Calculated properties

| compound | space group | system | theory | remark | result | experiment |
|---|---|---|---|---|---|---|
| trigonal tellurium | No. 152 | [1-100]–[11-20] shear strain: +1.5% | LDA | doubtful: the gap is so narrow that the bands may be crossed or inverted | computed E_g^dir 0.039 eV | unstrained Te (hexagonal, P3121): band gap = 0.34 eV |
| MgNa2Si2O6 | No. 148 | - | MACE-MPA-0 (machine-learned potential) | - | Voigt–Reuss–Hill shear modulus 32.39 GPa; Young's modulus (Voigt–Reuss–Hill average) 81.40 GPa; C11 136.7 GPa; C12 32.31 GPa; C13 14.51 GPa; C33 111.2 GPa | - |
| SbI3 (antimony triiodide) | - | 2D slab, -1.6% in-plane biaxial strain | LDA | - | electron affinity 3.77 eV | - |
| Al3B5C | Amm2 | +3% biaxial strain in the (001) plane | PET-OMAD-S (machine-learned potential) | - | strain energy 19.70 meV/atom; mean in-plane stress σ_∥ (positive = tensile) 11.65 GPa | - |